DFT results

CH2CHC(C)O* + O* -> CHCHC(C)O* + OH* on Mo (321) / RPBE//rev-vdW-DF2 (remark: not checked against measurements) / reaction energy (each species adsorbed separately) 0.43 eV
the reaction CHCHCHCHCCHC* → CCHCHCHCCHC* + H* on Ru(10-11) / r²SCAN+rVV10//rev-vdW-DF2 (remark: not checked against measurements) / reaction energy (each species adsorbed separately) -0.80 eV